[ωB97X-D3(BJ)] gaseous AlCl2Br⁺, doublet, cation of: bromodichloroaluminium: Hirshfeld charge on the Al atom = 0.68 e, least positive Hirshfeld charge on one Cl atom = -0.04 e, most positive Hirshfeld charge on one Cl atom = 0.05 e, Hirshfeld charge on the Br atom = 0.30 e, Hirshfeld spin population on the Al atom = 0.01, lowest Hirshfeld spin population on one Cl atom = 0.00
[ωB97X-D3(BJ)] gaseous AlH2Et⁻, doublet, anion of: ethyldihydridoaluminium: Hirshfeld charge on the Al atom = -0.12 e, Hirshfeld charge on each lone H on the central Al = -0.24 e, Hirshfeld charge on the ethyl ligand = -0.40 e, Hirshfeld spin population on the Al atom = 0.82, Hirshfeld spin population on each lone H on the central Al = 0.04, Hirshfeld spin population on the ethyl ligand = 0.10
[ωB97X-D3(BJ)] gaseous Al(OEt)3⁺, doublet, cation of: triethoxoaluminium: Hirshfeld charge on the Al atom = 0.77 e, least positive Hirshfeld charge on one ethoxo ligand = -0.12 e, most positive Hirshfeld charge on one ethoxo ligand = 0.45 e, Hirshfeld spin population on the Al atom = 0.01, lowest Hirshfeld spin population on one ethoxo ligand = 0.02, highest Hirshfeld spin population on one ethoxo ligand = 0.93
[ωB97X-D3(BJ)] gaseous AlMe3(PMe3), name: trimethyl(trimethylphosphine)aluminium: Hirshfeld charge on the Al atom = 0.37 e, Hirshfeld charge on each methyl ligand = -0.24 e, Hirshfeld charge on the trimethylphosphine ligand = 0.37 e
[ωB97X-D3(BJ)] gaseous AlMe2(CH2SiMe3), name: dimethyl(trimethylsilylmethyl)aluminium: Hirshfeld charge on the Al atom = 0.54 e, Hirshfeld charge on each methyl ligand = -0.20 e, Hirshfeld charge on the trimethylsilylmethyl ligand = -0.14 e
[ωB97X-D3(BJ)] gaseous AlEt2⁺, singlet, cation of: diethylaluminium: Hirshfeld charge on the Al atom = 0.92 e, Hirshfeld charge on each ethyl ligand = 0.04 e
[ωB97X-D3(BJ)] gaseous AlBr3(thf)⁺, doublet, cation of: tribromo(tetrahydrofuran)aluminium: Hirshfeld charge on the Al atom = 0.43 e, least positive Hirshfeld charge on one Br atom = -0.09 e, most positive Hirshfeld charge on one Br atom = 0.10 e, Hirshfeld charge on the tetrahydrofuran ligand = 0.47 e, Hirshfeld spin population on the Al atom = 0.01, lowest Hirshfeld spin population on one Br atom = 0.00
[ωB97X-D3(BJ)] gaseous AlH3(py)⁻, doublet, anion of: trihydrido(pyridine)aluminium: Hirshfeld charge on the Al atom = 0.24 e, Hirshfeld charge on each lone H on the central Al = -0.24 e, Hirshfeld charge on the pyridine ligand = -0.53 e, Hirshfeld spin population on the Al atom = 0.02, Hirshfeld spin population on each lone H on the central Al = 0, Hirshfeld spin population on the pyridine ligand = 0.97
[ωB97X-D3(BJ)] gaseous AlBr⁻, doublet, anion of: aluminium monobromide: Hirshfeld charge on the Al atom = -0.54 e, Hirshfeld charge on the Br atom = -0.47 e, Hirshfeld spin population on the Al atom = 0.92, Hirshfeld spin population on the Br atom = 0.08
[ωB97X-D3(BJ)] gaseous AlCl2(AsH3), name: (arsine)dichloroaluminium: Hirshfeld charge on the Al atom = 0.22 e, Hirshfeld charge on each Cl atom = -0.26 e, Hirshfeld charge on the arsine ligand = 0.29 e, Hirshfeld spin population on the Al atom = 0.74, Hirshfeld spin population on each Cl atom = 0.08, Hirshfeld spin population on the arsine ligand = 0.10
[ωB97X-D3(BJ)] gaseous AlF3(thf)⁺, doublet, in loosely held pieces, cation of: trifluoro(tetrahydrofuran)aluminium: Hirshfeld charge on the Al atom = 0.88 e, least positive Hirshfeld charge on one F atom = -0.28 e, most positive Hirshfeld charge on one F atom = -0.26 e, Hirshfeld spin population on the Al atom = 0.00, Hirshfeld spin population on each F atom = 0.00
[ωB97X-D3(BJ)] gaseous AlMe2(NCO), name: (isocyanato)dimethylaluminium: Hirshfeld charge on the Al atom = 0.67 e, Hirshfeld charge on each methyl ligand = -0.17 e, Hirshfeld charge on the isocyanato ligand = -0.32 e